DFT results

r2SCAN meta-GGA run on single N atom inserted into amorphous W64B20N16, single model, transition state limiting the easiest long-range path, neighbours B (1.41 Å), W (2.02 Å), W (2.06 Å), ZPE not included (remark: not checked against measurements; exchange with the host's own atoms wasn't searched, and may be easier; for H in metallic glasses such barriers are mostly above the measured ones; a learned potential made the glass) finished: activation energy Q_p for permeation from gaseous N2 on a per-atom basis = 1.24 eV